Simulation summary

According to dielectric-dependent r²SCAN hybrid on r²SCAN geometries, substitutional Ag on the Ge site at the 90° Shockley partial dislocation in Ge (space group Fd-3m, No. 227) (Burgers vector 1/6⟨112⟩, line along ⟨110⟩, glide plane (111), core structure: glide set, with the double-period reconstruction, one defect per 16.1 Å of line) (remark: the same calculation in r2SCAN missed its lab check in Si; an electronic state is unsure) has a defect–dislocation binding energy for q = -1, positive for attraction of 1.36 eV.

At the PBEsol on HSE06 geometries level, Sb incorporated on the La sublattice in hexagonal La2O3 (charge +1, spin 1/2, about C3v symmetry, nucleus: La with 7 O at 2.40 to 2.75 Å, 5.65 Å from the atom with the most spin, mean of 3 alike) (remark: this charge is never the stable one) shows a ∫(ρ↑ − ρ↓) dV over the atom's Voronoi cell of 0.003 electrons.